DFT results

Formula & Space group & Method & Remark & Result \\
\hline
C6H4IN3 & Fdd2, orthorhombic & r2SCAN+D3(BJ) & without LO-TO splitting & maximum zone-center phonon frequency (no LO-TO splitting) 3198 cm-1 \\
Cd3GeTe4 & Pm-3m, cubic & WC & - & calculated VBM–CBM gap 0.00 eV \\